PBEsol predicts that Ag5 Cl4 F1 (I4/mmm) has a formation enthalpy of -0.48 eV per atom.

PBE gives Cd1 Mg1 O8 W2 (P2) a formation enthalpy of -2.14 eV per atom.

PBE gives Hf2 N7 Ta5 (C2/m) a formation enthalpy of -1.07 eV per atom.

LDA gives As1 C1 Mn3 (Pm-3m) (remark: not the ground state; doubtful: it includes the strain energy of another functional's geometry) a formation enthalpy of 0.03 eV per atom.